Simulation summary

ZrPt2Cu (100) surface (Pmmn) by r2SCAN meta-GGA (remark: on (100), O next to Zr, H to Cu, Pt and Zr) => E_FS(H2O dissociation, adjacent fragments, r²SCAN) -1.62 eV